Calculated properties

With r2SCAN+rVV10, we obtain for a short-circuited W(110)/Hf₀.₅Zr₀.₅O₂(001)/W(110) capacitor with a polar Pca2_1 film (10 cation planes thick, ordered alloy, bcc W strained to fit the film, abrupt single-domain model, polarization counted from cubic fluorite, at the interface that the polarization points toward) (remark: not checked against measurements) an areal density of contacts from the film's Hf to the electrode's W of 15.1 per nm², a shortest length of contacts from the film's Hf to the electrode's W of 2.85 Å and a mean length of contacts from the film's Hf to the electrode's W of 3.30 Å.